First-principles data

We ran r2SCAN+rVV10 on Mg(NO3)2 (space group P-3m1, No. 164) and found that its electron density of states mass is 1.2 m_e, its effective density of conduction states at 300 K is 3.4e+19 per cm³, its distance to the next conduction band is 1.47 eV, its hole mass is 2.3 m_e, its hole density of states mass is 2.7 m_e and its effective density of valence states at 300 K is 1.1e+20 per cm³. When K2HgSnTe2Se2 (space group Fmm2, No. 42) is calculated with r2SCAN+rVV10, the hole mass (along a) is 0.33 m_e, the hole mass (along c) is 0.98 m_e and the hole mass (along b) is 5.7 m_e.